Computed values

r2SCAN molecular dynamics predicts that the recoil ejection of Si from the surface of bare Si(111), with adatoms and rest atoms (2×2) (outermost Si atom (4 Si–Si bonds to the surface) given a recoil energy of 6.834 eV along the outward normal, 1.54 nm² cell, 0 K, single trajectory) has a force on Si at 8.04 fs (positive back toward the surface) of 3.04 eV/Å, a force on Si at 17.19 fs (positive back toward the surface) of 3.27 eV/Å, a force on Si at 26.39 fs (positive back toward the surface) of 3.00 eV/Å, a force on Si at 40.66 fs (positive back toward the surface) of 1.55 eV/Å, a force on Si at 59.53 fs (positive back toward the surface) of 0.83 eV/Å and a force on Si at 82.85 fs (positive back toward the surface) of 0.58 eV/Å.